First-principles data

r²SCAN predicts that the F-Y pair (F$_\text{O}$–Y$_\text{Hf}$) in HZO (HfZrO$_4$) (Pc) (an ordered alloy) has a lowest total energy found for defects 3.55 Å apart minus that of the nearest pair in the 0 charge state of 0.22 eV, a lowest total energy found for defects 3.74 Å apart minus that of the nearest pair in the 0 charge state of 0.22 eV, a lowest total energy found for defects 4.45 Å apart minus that of the nearest pair in the 0 charge state of 0.21 eV, a lowest total energy found for defects 4.74 Å apart minus that of the nearest pair in the 0 charge state of 0.21 eV, a lowest total energy found for defects 4.77 Å apart minus that of the nearest pair in the 0 charge state of 0.25 eV and a lowest total energy found for defects 4.81 Å apart minus that of the nearest pair in the 0 charge state of 0.20 eV.